First-principles data

compound & system & functional & remark & result \\
\hline
α-quartz SiO2(0001) with 9.7 geminal silanols per nm², then modified (OH replaced by Cl: 9.7 per nm²) & recoil ejection of OSiCl3 from the surface, kick along the outward normal to the group OSiCl3 as a whole, which has 1 O-Si bond to the surface and whose O lies 2.95 Å below the highest atom, 1.44 nm² cell at 0 K & r²SCAN & not checked against measurements & energy to remove a neutral OSiCl3 fragment to infinity without any relaxation 5.68 eV \\
(001) face of monoclinic HfO2, reconstructed while bare and then modified by replacing O with 2 Br at 0.9 per nm² & recoil ejection of Hf from the surface, kick along the outward normal to the Hf atom, which has 5 Hf-O and 1 Hf-Br bonds to the surface and lies 1.92 Å below the highest atom, 1.06 nm² cell at 0 K & PBEsol on r2SCAN geometries & not checked against measurements & single-point removal energy of neutral Hf with no geometry optimization 23.69 eV \\
(2×1)-reconstructed Si(100) surface with one H per dimer atom, to which 1.7 HF per nm² are then added & recoil ejection of H from the surface, kick along the outward normal to the H atom, which has 1 H-Si bond to the surface and is outermost, 1.18 nm² cell at 0 K & r2SCAN+rVV10 on r2SCAN geometries & the same calculation in r2SCAN missed its lab check on differences between elements' cohesive energies & single-point removal energy of neutral H with no geometry optimization 3.52 eV \\
initially clean Cu(110) with 1.4 Br atoms added per nm² & recoil ejection of Br from the surface, kick along the outward normal to the Br atom, which has 2 Br-Cu bonds to the surface and is outermost, 0.72 nm² cell at 0 K & r2SCAN+rVV10 on r2SCAN geometries & the same calculation in r2SCAN missed its lab check on differences between elements' cohesive energies & single-point removal energy of neutral Br with no geometry optimization 3.60 eV \\
initially bare TiN(100), then modified (added O: 5.6 per nm²) & recoil ejection of TiO2 from the surface, kick along the outward normal to the group TiO2 as a whole with ligands that it shared with its neighbours, which has 2 Ti-N and 2 O-Ti bonds to the surface and whose Ti lies 1.04 Å below the highest atom, 0.71 nm² cell at 0 K & r2SCAN+rVV10 on r2SCAN geometries & not checked against measurements & energy to remove a neutral TiO2 fragment to infinity without any relaxation 12.21 eV \\
p(2×1)-O/W(110) with O at 0.5 ML in 3-fold hollow sites & recoil ejection of O from the surface, kick 50° from the outward normal at a random open azimuth to the O atom, which has 3 O-W bonds to the surface and is outermost, 1.13 nm² cell at 0 K & r²SCAN & this method missed its lab check on differences between elements' cohesive energies & single-point removal energy of neutral O with no geometry optimization 7.39 eV \\